Task: estimate the PBE+D3(BJ) result for a sheet of BiInSe3 [R3m] (3 layers).
Answer: avg. NN distance rNN 2.799 angstrom, thickness d from the bottommost to the topmost atom 25.36 angstrom and mean interlayer spacing ⟨d⟩ 9.338 angstrom

Task: estimate the DFT (PBEsol) result for Al₂CoCu(110) [#123] (6.0 Å film).
Answer: avg. NN distance rNN 2.454 angstrom, film thickness measured between the outermost atomic centers 4.197 angstrom and minimum distance between any two atoms 2.378 angstrom

Task: estimate the DFT (PBEsol) result for FeNiB₂(010) [#38] (8.6 Å film).
Answer: avg. NN distance rNN 1.926 angstrom, film thickness measured between the outermost atomic centers 7.085 angstrom and minimum distance between any two atoms 1.747 angstrom

Task: estimate the DFT (PBE) result for titanium dioxide(001) [#62] (18.1 Å film).
Answer: avg. NN distance rNN 1.848 angstrom, film thickness measured between the outermost atomic centers 16.77 angstrom and minimum distance between any two atoms 1.788 angstrom

Q: What does DFT (PBEsol) give for RbGdSe₂(112̄0) [#166] (8.4 Å film)?
A: The avg. NN distance rNN is 2.918 angstrom, the film thickness measured between the outermost atomic centers is 6.783 angstrom and the minimum distance between any two atoms is 2.718 angstrom.

Task: estimate the DFT (PBEsol) result for the (100) surface of BaAg2As2 [I4/mmm] (6.7 Å film).
Answer: avg. NN distance rNN 2.731 angstrom, film thickness measured between the outermost atomic centers 4.873 angstrom and minimum distance between any two atoms 2.485 angstrom

Q: What does DFT (PBE) give for Nb₃CN₂(010) [#71] (8.9 Å film)?
A: The avg. NN distance rNN is 2.160 angstrom, the film thickness measured between the outermost atomic centers is 7.020 angstrom and the minimum distance between any two atoms is 2.102 angstrom.

Q: What does DFT (PBE) give for the (100) surface of K4OI2 [I4/mmm] (5.4 Å film)?
A: The avg. NN distance rNN is 2.843 angstrom, the film thickness measured between the outermost atomic centers is 3.608 angstrom and the minimum distance between any two atoms is 2.509 angstrom.

Task: estimate the DFT (PBEsol) result for ZrRuN₂(112̄0) [#166] (4.9 Å film).
Answer: avg. NN distance rNN 2.115 angstrom, film thickness measured between the outermost atomic centers 3.189 angstrom and minimum distance between any two atoms 2.083 angstrom

Q: What does PBE+D3(BJ) give for a two-dimensional (2D) nanosheet of TaAsCl [#160] (2 layers)?
A: The avg. NN distance rNN is 2.588 angstrom, the thickness d from the bottommost to the topmost atom is 10.80 angstrom and the mean interlayer spacing ⟨d⟩ is 6.965 angstrom.

Task: estimate the DFT (PBE) result for Ni₃In₂Bi₂(001) [#12] (5.2 Å film).
Answer: avg. NN distance rNN 2.577 angstrom, film thickness measured between the outermost atomic centers 3.202 angstrom and minimum distance between any two atoms 2.488 angstrom

Q: What does DFT-LDA give for Fe₃CoPtNi(112̄0) [#156] (4.0 Å film)?
A: The avg. NN distance rNN is 2.357 angstrom, the film thickness measured between the outermost atomic centers is 2.307 angstrom and the minimum distance between any two atoms is 2.310 angstrom.